- tungsten hemiboride (space group #140): r2SCAN+SOC near-Fermi-level density of states (DOS, window half-width ≈ 0.4 eV) 0.491 states/eV per atom
- intermetallic WRu₂Pt (space group #123): GGA-PBEsol near-Fermi-level density of states (DOS, window half-width ≈ 0.4 eV) 0.589 states/eV per atom
- titanium tantalum tungsten nitride Ti₂TaW₂N₅ (space group #156): AM05 near-Fermi-level density of states (DOS, window half-width ≈ 0.4 eV) 0.436 states/eV per atom
- Zn2InMg (space group P-1): HSE06 hybrid DFT near-Fermi-level density of states (DOS, window half-width ≈ 0.4 eV) 0.289 states/eV per atom